| Formula | Space group | Theory | Net magnetic moment [μB/atom] |
|---|---|---|---|
| In2MgTl | P4/mmm, #123 | GGA-PBEsol | 0.00 |
| GeHf2N6W | R3, #146 | r²SCAN | 0.00 |
| CaLuPtRh | F-43m, #216 | r²SCAN | 0.00 |
| LiNiSb | F-43m | r²SCAN | 0.00 |
| LiNaO4W | Cmcm, #63 | r²SCAN | 0.00 |
| AlO2Pd | R-3m, #166 | GGA-PBE | 0.00 |
| BiBrCaO2 | I4mm, #107 | r²SCAN | 0.00 |
| BaUO4 | R-3m | r2SCAN+rVV10 | 0.00 |